[scalar-relativistic Hartree-Fock] isolated neutral Sc–Fe atom pair, lowest-energy spin-unrestricted solution found (remark: unlike r2SCAN's): net number of unpaired electrons at 0.35 Å = 3, net number of unpaired electrons at 0.5 Å = 3, net number of unpaired electrons at 1.6 Å = 3, net number of unpaired electrons at 1.8 Å = 3